{"formula": "MgPb4S4Se", "sg": "C2/m", "case": "(010) surface, 8.2 Å film", "xc": "r2SCAN meta-GGA", "VBM depth below vacuum [eV]": 4.9}
{"formula": "SiS2", "case": "(010) film, about 12 Å thick", "xc": "HSE06 hybrid DFT", "VBM depth below vacuum [eV]": 7.4}
{"formula": "Cs2HfCl4Br2", "sg": "C2/m", "case": "(100) face, slab thickness = 19.1 Å", "xc": "GGA-PBEsol", "VBM depth below vacuum [eV]": 6.1}
{"formula": "LiCN4H2O", "case": "Si at the C position in a sheet, substituted fraction x = 1/4", "xc": "r2SCAN+D4", "remark": "doubtful", "VBM depth below vacuum [eV]": 5.4}